Computed values

HSE06 gives ZrP2S6 [R3, no. 146] a calculated least direct gap of 2.93 eV.